Simulation summary

DFT (r2SCAN) predicts that SrRu$_{2}$Si (space group P2$_{1}$/m, No. 11) has a D$_{calc}$ of 5.83 g cm⁻³, an energy above the convex hull of competing phases of 99 meV atom⁻¹, a cohesive energy E$_{c}$ of 5.15 eV/atom and a total density of states (TDOS) at E$_{F}$ of 0.42 per eV per atom.

r²SCAN+U gives ZnMoO$_{3}$ (space group R-3c, No. 167) a D$_{calc}$ of 6.23 g cm⁻³ and an energy above the convex hull of competing phases of 87 meV atom⁻¹.

r²SCAN+rVV10 predicts that SnWSe$_{5}$ (space group P3, No. 143) has a volume per atom of 24.1 Å³/atom.

DFT (r2SCAN) predicts that Be$_{4}$NiO$_{3}$ (space group P-4m2, No. 115) has a D$_{calc}$ of 4.00 g cm⁻³, an energy above the convex hull of competing phases of 84 meV atom⁻¹, a cohesive energy E$_{c}$ of 5.81 eV/atom and a total density of states (TDOS) at E$_{F}$ of 0.06 per eV per atom.

DFT (r2SCAN) predicts that BaV$_{3}$Rh$_{5}$ (space group P2$_{1}$/m, No. 11) has a D$_{calc}$ of 7.94 g cm⁻³, an energy above the convex hull of competing phases of 91 meV atom⁻¹, a cohesive energy E$_{c}$ of 5.12 eV/atom and a total density of states (TDOS) at E$_{F}$ of 0.78 per eV per atom.

DFT (r2SCAN) gives V3O4 (space group I41md) a largest altermagnetic splitting between spin-up and spin-down bands of 0.16 eV and a mean altermagnetic spin-splitting energy ⟨ΔE⟩ of 0.031 eV.

DFT (r2SCAN) predicts that Ba$_{2}$CaGe$_{2}$ (space group Pnma, No. 62) has a volume per atom of 33.3 Å³/atom.

DFT (r2SCAN) predicts that LaCoGa$_{6}$ (space group P4/mmm, No. 123) has a theoretical bandgap energy of 0.00 eV.

DFT (r2SCAN) gives NiPt$_{2}$ (space group Immm, No. 71) a max. atomic moment of 1.00 Bohr magnetons, a magnetisation μ$_{0M}$ of 0.48 T, an unsigned degree of spin polarisation at E$_{F}$ of 52 % and an energetic preference for ferromagnetism over the lowest-lying alternative ordering of 42 meV per magnetic atom.

the RPA on formation and cohesion (on r²SCAN's orbitals) predicts that BaAl$_{2}$S$_{4}$ (space group I422, No. 97) has a RPA-calculated E$_{form}$ of -1.78 eV/atom and an E$_{coh}$ (RPA) of 4.52 eV/atom.

DFT (r2SCAN) predicts that Pd2InF7 (space group P2/m) has a heat of formation of -1.88 eV/atom.

DFT (r2SCAN) predicts that Li$_{7}$Ni$_{2}$N$_{3}$ (space group P-3m1, No. 164) has a heat of formation of -0.42 eV/atom.

DD-RSH-CAM with spin-orbit coupling gives NaSbO(O$_{2}$) (space group C2/m, No. 12) a theoretical excess of the smallest direct bandgap over the fundamental bandgap at the DD-RSH-CAM level of 0.00 eV.

hybrid DFT (HSE06) gives AgNiF4 (space group I41md) a theoretical bandgap energy of 1.74 eV.

r²SCAN+rVV10 predicts that Ru$_{2}$P$_{2}$S (space group P2$_{1}$, No. 4) has a D$_{calc}$ of 6.81 g cm⁻³, an energy above the convex hull of competing phases of 40 meV atom⁻¹, a cohesive energy E$_{c}$ of 5.40 eV/atom and a total density of states (TDOS) at E$_{F}$ of 0.10 per eV per atom.

DFT (r2SCAN) predicts that LiFe$_{2}$Ni$_{3}$Sb$_{3}$ (space group Imm2, No. 44) has an elastic shear modulus of 52 GPa and an elastic modulus (E) of 135 GPa.

r²SCAN+rVV10 gives Ga$_{2}$O$_{2}$(SeO$_{3}$) (space group P-1, No. 2) a theoretical smallest valence-to-conduction band separation at the same k-point of 3.42 eV.

r²SCAN+rVV10 predicts that NaPd$_{2}$Pb (space group Fm-3m, No. 225) has a D$_{calc}$ of 10.29 g cm⁻³, an energy above the convex hull of competing phases of 49 meV atom⁻¹, a cohesive energy E$_{c}$ of 3.53 eV/atom and a total density of states (TDOS) at E$_{F}$ of 0.41 per eV per atom.

DFT (r2SCAN) predicts that BiSnGeO$_{5}$ (space group C2/c, No. 15) has a heat of formation of -1.61 eV/atom.

DFT (r2SCAN) predicts that FeCrN$_{2}$ (space group I-42d, No. 122) has a max. atomic moment of 3.26 Bohr magnetons, a magnetisation μ$_{0M}$ of 0.54 T, an unsigned degree of spin polarisation at E$_{F}$ of 100 % and an energetic preference for ferromagnetism over the lowest-lying alternative ordering of -267 meV per magnetic atom.

PBEsol+DMFT at 600 K with a fixed double counting gives NbNiC (space group P4/nmm) (double counting: fixed, bands: pbesol, kelvin: 600) a magnetic-ion character at the poorer band edge in DMFT, set to 0 if gapless or if a wide band determines the gap of 0.00 %.

DFT (r2SCAN) gives KCN (space group C2/m, No. 12) an elastic shear modulus of 9 GPa and an elastic modulus (E) of 24 GPa.

r²SCAN+rVV10 predicts that La$_{2}$GeTe$_{4}$ (space group Cc, No. 9) has a heat of formation of -1.27 eV/atom.

r²SCAN+rVV10 gives YAu$_{2}$InSe$_{5}$ (space group P-1, No. 2) a theoretical smallest valence-to-conduction band separation at the same k-point of 0.77 eV.